amorphous indium-zinc oxide (1:3 In:Zn), H atom (of a hydroxyl; nearest O at 1.005 and 1.66 Å; its O has Zn at 2.04 Å (which has 4 O), Zn at 2.05 Å (4 O), In at 2.21 Å (6 O)) at interstitial H (charge +1; as a hydroxyl; nearest metals Zn at 2.3 Å, Zn at 2.4 Å, In at 2.7 Å, Zn at 2.9 Å and Zn at 3.2 Å) by LAK on r²SCAN geometries (remark: such values missed their lab check, which had only other elements; a learned potential made the glass; includes a lasting rearrangement of the glass) -> ²H quadrupole coupling constant C_Q 0.183 MHz, EFG asymmetry parameter η 0.04
amorphous gallium-zinc oxide (1:5 Ga:Zn), H atom (of a hydroxyl; nearest O at 0.970 and 2.14 Å; its O has Zn at 1.98 Å (which has 4 O), Ga at 2.04 Å (5 O)) at interstitial H (charge -1; as a hydroxyl; nearest metals Zn at 2.4 Å, Zn at 2.4 Å, Zn at 2.5 Å, Ga at 2.6 Å and Zn at 2.8 Å) by LAK on r²SCAN geometries (remark: such values missed their lab check, which had only other elements; a learned potential made the glass; metals trap two of the electrons, and in HSE06 such forms are almost never as stable as charge +1) -> ²H quadrupole coupling constant C_Q 0.282 MHz, EFG asymmetry parameter η 0.04
amorphous indium-gallium oxide (1:2 In:Ga), H atom (of a hydroxyl; nearest O at 0.971 and 2.54 Å; its O has Ga at 1.93 Å (which has 5 O), In at 2.41 Å (7 O)) at interstitial H (charge +1; as a hydroxyl; nearest metals Ga at 2.3 Å, In at 2.7 Å, Ga at 3.1 Å, In at 3.3 Å and Ga at 3.3 Å) by r²SCAN (remark: such values missed their lab check, which had only other elements; a learned potential made the glass) -> ²H quadrupole coupling constant C_Q 0.288 MHz, EFG asymmetry parameter η 0.07
amorphous gallium-zinc oxide (1:1 Ga:Zn), H atom (of a hydroxyl; nearest O at 0.983 and 1.73 Å; its O has Ga at 2.02 Å (which has 6 O), Zn at 2.11 Å (3 O), Zn at 2.12 Å (4 O)) at interstitial H (charge -1; as a hydroxyl; nearest metals Zn at 2.2 Å, Zn at 2.3 Å, Ga at 2.4 Å, Ga at 2.5 Å and Zn at 2.6 Å) by r²SCAN (remark: such values missed their lab check, which had only other elements; a learned potential made the glass; metals trap two of the electrons; includes a lasting rearrangement of the glass) -> ²H quadrupole coupling constant C_Q 0.231 MHz, EFG asymmetry parameter η 0.07
amorphous In-Ga-Zn oxide (In:Ga:Zn = 1:3:6), H atom (of a hydroxyl; nearest O at 0.983 and 1.85 Å; its O has Zn at 1.98 Å (which has 4 O), Zn at 2.15 Å (5 O), In at 2.33 Å (6 O)) at interstitial H (charge +1; as a hydroxyl; nearest metals Zn at 2.4 Å, Zn at 2.4 Å, Zn at 2.5 Å, In at 2.8 Å and Ga at 2.8 Å) by r²SCAN (remark: such values missed their lab check, which had only other elements; a learned potential made the glass; includes a lasting rearrangement of the glass) -> ²H quadrupole coupling constant C_Q 0.238 MHz, EFG asymmetry parameter η 0.05
amorphous indium-zinc oxide (5:1 In:Zn), H atom (neighbours In at 1.84 Å (which has 4 O), In at 2.18 Å (4 O); nearest O at 2.62 and 2.73 Å) at an O vacancy holding one H (charge -1; as H on metal; the missing O was bonded to 4 In; nearest metals In at 1.7 Å, In at 2.4 Å, In at 2.4 Å, In at 2.8 Å and Zn at 3.4 Å) by HSE06 on r²SCAN geometries (remark: such values missed their lab check, which had only other elements; a learned potential made the glass; metals trap two of the electrons, and in HSE06 such forms are almost never as stable as charge +1) -> ²H quadrupole coupling constant C_Q 0.047 MHz, EFG asymmetry parameter η 0.28
amorphous indium-zinc oxide (1:2 In:Zn), H atom (neighbours In at 1.88 Å (which has 4 O), Zn at 2.00 Å (4 O), In at 2.24 Å (5 O); nearest O at 2.51 and 2.54 Å) at interstitial H (charge -1; as H on metal; nearest metals In at 1.9 Å, Zn at 2.0 Å, In at 2.2 Å, In at 3.2 Å and In at 3.2 Å) by HSE06 on r²SCAN geometries (remark: such values missed their lab check, which had only other elements; a learned potential made the glass; usually not the lowest form at this charge; the sign means little, as η is near 1) -> ²H quadrupole coupling constant C_Q 0.034 MHz, EFG asymmetry parameter η 0.95
amorphous In-Ga-Zn oxide (In:Ga:Zn = 4:1:1), H atom (neighbours In at 1.80 Å (which has 5 O), In at 2.22 Å (4 O); nearest O at 2.48 and 2.70 Å; H at 2.28 Å) at an O vacancy holding two H (charge 0; as two H on metals; the missing O was bonded to 4 In; nearest metals In at 2.1 Å, In at 2.2 Å, In at 2.3 Å, In at 2.4 Å and Ga at 3.2 Å) by r²SCAN (remark: such values missed their lab check, which had only other elements; a learned potential made the glass) -> ²H quadrupole coupling constant C_Q 0.053 MHz, EFG asymmetry parameter η 0.24
amorphous indium-zinc oxide (2:1 In:Zn), H atom (of a hydroxyl; nearest O at 0.969 and 2.12 Å; its O has Zn at 2.05 Å (which has 5 O), In at 2.20 Å (6 O)) at interstitial H (charge +1; as a hydroxyl; nearest metals Zn at 2.4 Å, In at 2.6 Å, In at 2.8 Å, In at 2.8 Å and In at 3.4 Å) by LAK on r²SCAN geometries (remark: such values missed their lab check, which had only other elements; a learned potential made the glass; includes a lasting rearrangement of the glass) -> ²H quadrupole coupling constant C_Q 0.294 MHz, EFG asymmetry parameter η 0.02
amorphous indium-gallium oxide (2:1 In:Ga), H atom (neighbours In at 1.90 Å (which has 5 O), In at 2.29 Å (5 O), In at 2.33 Å (5 O); nearest O at 2.61 and 2.62 Å) at an O vacancy holding one H (charge +1; as H on metal; the missing O was bonded to 4 In; nearest metals In at 2.2 Å, In at 2.2 Å, In at 2.4 Å, In at 2.6 Å and In at 3.6 Å) by LAK on r²SCAN geometries (remark: such values missed their lab check, which had only other elements; a learned potential made the glass) -> ²H quadrupole coupling constant C_Q 0.033 MHz, EFG asymmetry parameter η 0.62
amorphous indium-gallium oxide (1:5 In:Ga), H atom (neighbours Ga at 1.71 Å (which has 4 O), Ga at 1.76 Å (4 O); nearest O at 2.31 and 2.44 Å) at interstitial H (charge -1; as H on metal; nearest metals Ga at 1.7 Å, Ga at 1.8 Å, Ga at 2.7 Å, Ga at 3.2 Å and Ga at 3.2 Å) by r²SCAN (remark: such values missed their lab check, which had only other elements; a learned potential made the glass; usually not the lowest form at this charge) -> ²H quadrupole coupling constant C_Q -0.042 MHz, EFG asymmetry parameter η 0.81
amorphous In-Ga-Zn-O (In:Ga:Zn = 1:2:1), H atom (of a hydroxyl; nearest O at 0.967 and 2.51 Å; its O has Ga at 1.90 Å (which has 4 O), Ga at 1.95 Å (5 O)) at interstitial H (charge +1; as a hydroxyl; nearest metals Ga at 2.4 Å, Ga at 2.5 Å, Zn at 2.9 Å, In at 3.1 Å and Ga at 3.2 Å) by r²SCAN (remark: such values missed their lab check, which had only other elements; a learned potential made the glass) -> ²H quadrupole coupling constant C_Q 0.295 MHz, EFG asymmetry parameter η 0.08
amorphous indium-zinc oxide (1:5 In:Zn), H atom (neighbours Zn at 1.73 Å (which has 3 O), In at 1.82 Å (4 O), Zn at 2.16 Å (3 O); nearest O at 2.50 and 2.67 Å) at an O vacancy holding one H (charge -1; as H on metal; the missing O was bonded to 1 In and 3 Zn; nearest metals Zn at 1.7 Å, Zn at 1.9 Å, In at 2.1 Å, Zn at 2.6 Å and Zn at 2.9 Å) by LAK on r²SCAN geometries (remark: such values missed their lab check, which had only other elements; a learned potential made the glass; it may ionize in a larger cell; metals trap two of the electrons, and in HSE06 such forms are almost never as stable as charge +1) -> ²H quadrupole coupling constant C_Q -0.043 MHz, EFG asymmetry parameter η 0.82
amorphous Ga-Zn oxide (Ga:Zn = 2:1), H atom (of a hydroxyl; nearest O at 0.971 and 2.19 Å; its O has Ga at 1.94 Å (which has 3 O), Zn at 2.10 Å (4 O), Zn at 2.12 Å (4 O)) at interstitial H (charge -1; as a hydroxyl; nearest metals Ga at 2.4 Å, Zn at 2.5 Å, Ga at 2.7 Å, Zn at 2.8 Å and Ga at 2.9 Å) by HSE06 on r²SCAN geometries (remark: such values missed their lab check, which had only other elements; a learned potential made the glass; metals trap two of the electrons; includes a lasting rearrangement of the glass) -> ²H quadrupole coupling constant C_Q 0.286 MHz, EFG asymmetry parameter η 0.06
amorphous Ga-Zn oxide (Ga:Zn = 1:2), H atom (neighbours Zn at 1.68 Å (which has 3 O), Zn at 1.72 Å (3 O); nearest O at 2.94 and 2.94 Å) at an O vacancy holding one H (charge +1; as H on metal; the missing O was bonded to 1 Ga and 3 Zn; nearest metals Zn at 1.7 Å, Zn at 2.3 Å, Zn at 2.5 Å, Zn at 2.6 Å and Ga at 3.3 Å) by LAK on r²SCAN geometries (remark: such values missed their lab check, which had only other elements; a learned potential made the glass; includes a lasting rearrangement of the glass) -> ²H quadrupole coupling constant C_Q 0.067 MHz, EFG asymmetry parameter η 0.26
amorphous In-Ga-Zn-O (In:Ga:Zn = 1:3:2), H atom (of a hydroxyl; nearest O at 1.000 and 1.68 Å; its O has Ga at 1.96 Å (which has 3 O), Zn at 2.01 Å (5 O), Zn at 2.20 Å (4 O)) at an O vacancy holding two H (charge +2; as one H on metal and a hydroxyl; the missing O was bonded to 2 Ga and 2 Zn; nearest metals Zn at 1.5 Å, Ga at 1.9 Å, Zn at 2.2 Å, Ga at 2.3 Å and Ga at 3.3 Å) by r²SCAN (remark: such values missed their lab check, which had only other elements; a learned potential made the glass) -> ²H quadrupole coupling constant C_Q 0.196 MHz, EFG asymmetry parameter η 0.07
amorphous Ga-Zn oxide (Ga:Zn = 5:1), H atom (neighbours Ga at 1.61 Å (which has 3 O), Zn at 1.73 Å (3 O); nearest O at 2.39 and 2.66 Å) at an O vacancy holding two H (charge 0; as two H on metals; the missing O was bonded to 2 Ga and 1 Zn; nearest metals Ga at 1.7 Å, Ga at 1.9 Å, Zn at 2.0 Å, Ga at 3.0 Å and Ga at 3.2 Å) by LAK on r²SCAN geometries (remark: such values missed their lab check, which had only other elements; a learned potential made the glass) -> ²H quadrupole coupling constant C_Q 0.103 MHz, EFG asymmetry parameter η 0.04
amorphous In-Ga-Zn oxide (In:Ga:Zn = 1:4:1), H atom (of a hydroxyl; nearest O at 0.995 and 1.69 Å; its O has Ga at 1.87 Å (which has 4 O), Ga at 2.15 Å (5 O), In at 2.34 Å (6 O)) at interstitial H (charge +1; as a hydroxyl; nearest metals Ga at 2.2 Å, Zn at 2.4 Å, Ga at 2.7 Å, In at 2.8 Å and In at 2.9 Å) by r²SCAN (remark: such values missed their lab check, which had only other elements; a learned potential made the glass) -> ²H quadrupole coupling constant C_Q 0.206 MHz, EFG asymmetry parameter η 0.06
amorphous In-Ga-Zn-O (In:Ga:Zn = 10:1:1), H atom (of a hydroxyl; nearest O at 0.977 and 1.98 Å; its O has In at 2.14 Å (which has 5 O), In at 2.20 Å (6 O)) at interstitial H (charge +1; as a hydroxyl; nearest metals In at 2.6 Å, Ga at 2.7 Å, In at 2.7 Å, In at 3.3 Å and In at 3.4 Å) by r²SCAN (remark: such values missed their lab check, which had only other elements; a learned potential made the glass; includes a lasting rearrangement of the glass) -> ²H quadrupole coupling constant C_Q 0.259 MHz, EFG asymmetry parameter η 0.09
amorphous In-Ga oxide (In:Ga = 3:1), H atom (neighbours In at 1.84 Å (which has 6 O), In at 2.15 Å (6 O), In at 2.30 Å (5 O); nearest O at 2.34 and 2.45 Å) at interstitial H (charge -1; as H on metal; nearest metals In at 1.8 Å, In at 2.1 Å, In at 2.3 Å, In at 2.8 Å and In at 3.5 Å) by r²SCAN (remark: such values missed their lab check, which had only other elements; a learned potential made the glass; usually not the lowest form at this charge) -> ²H quadrupole coupling constant C_Q 0.036 MHz, EFG asymmetry parameter η 0.31
amorphous In-Ga-Zn-O (In:Ga:Zn = 1:1:2), H atom (neighbours Ga at 1.61 Å (which has 3 O), Zn at 1.87 Å (3 O); nearest O at 2.77 and 2.78 Å) at an O vacancy holding two H (charge 0; as two H on metals; the missing O was bonded to 1 Ga and 2 Zn; nearest metals Ga at 1.9 Å, Zn at 1.9 Å, Zn at 2.1 Å, Zn at 3.1 Å and Ga at 3.3 Å) by LAK on r²SCAN geometries (remark: such values missed their lab check, which had only other elements; a learned potential made the glass) -> ²H quadrupole coupling constant C_Q 0.078 MHz, EFG asymmetry parameter η 0.14
amorphous In-Ga-Zn-O (In:Ga:Zn = 5:1:3), H atom (of a hydroxyl; nearest O at 0.965 and 2.15 Å; its O has In at 2.20 Å (which has 5 O), In at 2.21 Å (6 O), Zn at 2.38 Å (5 O)) at interstitial H (charge -1; as a hydroxyl; nearest metals Zn at 2.6 Å, Zn at 2.6 Å, In at 2.6 Å, In at 2.6 Å and Ga at 2.7 Å) by r²SCAN (remark: such values missed their lab check, which had only other elements; a learned potential made the glass; metals trap two of the electrons, and in HSE06 such forms are almost never as stable as charge +1; includes a lasting rearrangement of the glass) -> ²H quadrupole coupling constant C_Q 0.299 MHz, EFG asymmetry parameter η 0.02
non-crystalline In2O3, H atom (of a hydroxyl; nearest O at 0.980 and 1.86 Å; its O has In at 2.22 Å (which has 5 O), In at 2.30 Å (6 O), In at 2.38 Å (6 O)) at interstitial H (charge +1; as a hydroxyl; nearest metals In at 2.4 Å, In at 2.6 Å, In at 2.7 Å, In at 2.9 Å and In at 3.0 Å) by HSE06 on r²SCAN geometries (remark: such values missed their lab check, which had only other elements; a learned potential made the glass) -> ²H quadrupole coupling constant C_Q 0.253 MHz, EFG asymmetry parameter η 0.01
amorphous In-Ga-Zn-O (In:Ga:Zn = 2:1:2), H atom (neighbours Zn at 1.70 Å (which has 3 O), Zn at 1.71 Å (3 O); nearest O at 2.62 and 2.65 Å) at an O vacancy with one H 2.3 Å away (charge -1; as H on metal; the missing O was bonded to 2 In and 1 Zn; the metals nearest to the vacant site are In at 1.6 Å, In at 1.8 Å, Zn at 2.3 Å, Zn at 2.8 Å and Zn at 3.3 Å) by r²SCAN (remark: such values missed their lab check, which had only other elements; a learned potential made the glass; metals trap two of the electrons, and in HSE06 such forms are almost never as stable as charge +1) -> ²H quadrupole coupling constant C_Q 0.051 MHz, EFG asymmetry parameter η 0.58